Q: What does DFT (LDA) give for the (100) surface of yttrium silver sulfide (YAgS₂) [P2/m, No. 10] (film 6.5 angstroms in thickness)?
A: The electron affinity is 3.51 eV.

Q: What does DFT (PBEsol) give for a (001)-oriented AuCsTeSe₂ surface [C2/c, No. 15] (film 7.3 angstroms in thickness)?
A: The electron affinity is 3.43 eV.

Task: estimate the DFT (r2SCAN) result for the (010) surface of NaMoO3F [P21/m] (3.7 Å film).
Answer: electron affinity 4.21 eV

Q: What does DFT (PBEsol) give for a (100)-oriented ordered CdSn₀.₅Ge₀.₅P₂ surface [I4̄, No. 82] (film 5.8 angstroms in thickness)?
A: The electron affinity is 3.93 eV.

Task: estimate the DFT (r2SCAN) result for a (100)-oriented ordered Mg₀.₄Hg₀.₂Zn₀.₄Te surface [Imm2, No. 44] (film 6.7 angstroms in thickness).
Answer: electron affinity 3.41 eV

Task: estimate the DFT (LDA) result for the (110) surface of rubidium gold carbide (RbAuC₂) [P4/mmm, No. 123] (film 9.5 angstroms in thickness).
Answer: electron affinity 2.62 eV

Q: What does DFT (LDA) give for the (101̄1) surface of calcium zinc antimonide (CaZn₂Sb₂) [P3̄m1, No. 164] (film 6.8 angstroms in thickness)?
A: The electron affinity is 3.88 eV.

Task: estimate the DFT (PBEsol) result for a (112̄0)-oriented Al₄N₃P surface [P3m1, No. 156] (film 6.5 angstroms in thickness).
Answer: electron affinity 3.50 eV

Q: What does HISS give for the (110) surface of potassium arsenide (KAs₂) [C2/m, No. 12] (film 13.7 angstroms in thickness)?
A: The electron affinity is 3.15 eV.

Task: estimate the DFT (r2SCAN) result for a (010)-oriented SnPb₄Se₂Te₃ surface [Imm2, No. 44] (film 6.3 angstroms in thickness).
Answer: electron affinity 3.12 eV

Q: What does DFT (LDA) give for a (010)-oriented ZnCd₂SeTe₂ surface [Cm, No. 8] (film 6.6 angstroms in thickness)?
A: The electron affinity is 3.87 eV.

Q: What does HISS+SOC give for a (100)-oriented Sr₂GeAsSb surface [P1̄, No. 2] (film 13.5 angstroms in thickness) (remark: doubtful: this k-mesh is coarse for a metal)?
A: The electron affinity is 2.86 eV.